Calculated properties

crystal; space group; system; functional; remark; vacuum work function [eV]
Fe2Co3; -; (0001) slab, parent-cubic {111} orientation, with a thickness of about 10 Å; BEEF-vdW; not the ground state; 5.31
SiBiTe3; -; neutral Si monovacancy (V_Si) in a sheet, supercell of 30 atoms; DFT (PBEsol); -; 5.18
Mg4GaSn5; P4/mmm, tetragonal; (110) surface, 7.1 Å thick; DFT (PBEsol); -; 4.00
LaIrSbO; P4/nmm; (100) surface, 10.5 Å film; DFT-LDA; -; 3.80
TaIrCo; P63/mmc, hexagonal; (10-10) surface, 14.6 Å thick; vdW-DF-cx; -; 3.97
Y3Si; -; (010) film, about 14 Å thick, with Lu for the outermost Y; DFT (PBEsol); -; 3.16
IrO3; R-3c, rhombohedral; (11-20) surface, 7.2 Å thick; r²SCAN+D3(BJ)-ATM; -; 6.80
Pd7Al3; C2/m, monoclinic; (110) surface, 7.7 Å thick; HSE06 hybrid DFT; -; 4.47
WAlO4; Cmmm, orthorhombic; (100) surface, 15.9 Å thick; WC; -; 6.95
PtSeTe; P3m1, trigonal; (11-20) surface, 7.9 Å thick; DFT (PBEsol); -; 5.06
HfPtPd2; Cmcm, orthorhombic; (001) surface, 4.6 Å thick; r²SCAN+SOC; -; 4.92
BaScAs; P4/nmm, tetragonal; (101) surface, 4.0 Å thick; HSE06 hybrid DFT; -; 3.07
Hf4Fe; I4/m, tetragonal; (100) surface, 3.8 Å thick; DFT (PBEsol); -; 3.44
TiNb2; I4/mmm, tetragonal; (001) surface, 9.6 Å thick; DFT (PBEsol); -; 3.84
HfRhGe; P-62m; (10-10) surface, 22.7 Å film; r2SCAN meta-GGA; -; 3.97
Mg2Y2Cu; Ibam; (110) surface, 11.5 Å film; r2SCAN meta-GGA; -; 3.39